Simulation summary

compound & system & functional & result \\
\hline
clean 4H-SiC(11-20) surface & C atom (bonded to 2 C and N, and to C of the surface) of intact adsorbed aniline, coverage 0.93 per nm² & r2SCAN+rVV10 & smallest bond length d(C–C) 1.51 Å; maximum C–C bond length 1.59 Å; d(C–N) 1.55 Å; C–C bond length to the surface 1.58 Å; z − z(top heavy atom of the adsorbate-free surface) 1.2 Å \\
bare Si(100), with buckled dimers (p(2×2)) & C atom (bonded to 2 C and O) of intact adsorbed phenol, coverage 0.85 per nm² & r2SCAN+rVV10 & smallest bond length d(C–C) 1.34 Å; maximum C–C bond length 1.49 Å; d(C–O) 1.36 Å; z − z(top heavy atom of the adsorbate-free surface) 2.0 Å \\